Ge3C (P63mc), neutral Cu interstitial, 32-atom cell by GFN1-xTB (tight binding) -> DOS within ~0.4 eV of E$_{F}$ 0.178 states/eV per atom
SnGe$_{7}$ (Pmm2, No. 25), substitutional antimony on the tin site (Sb$_{Sn}$), 1-in-4 replacement by DFT-PBEsol (remark: doubtful) -> DOS within ~0.4 eV of E$_{F}$ 0.133 states/eV per atom
orthorhombic nickel monogermanide (Pnma, No. 62) by optB88-vdW -> DOS within ~0.4 eV of E$_{F}$ 0.310 states/eV per atom
KNa$_{3}$In$_{2}$Al$_{2}$ (P$\bar{4}$m2, No. 115) by DFT-PBEsol -> DOS within ~0.4 eV of E$_{F}$ 0.223 states/eV per atom, E$_{mix}$ (ref. Na$_{2}$InAl and K$_{2}$InAl, both F$\bar{4}$3m) 18.39 meV atom⁻¹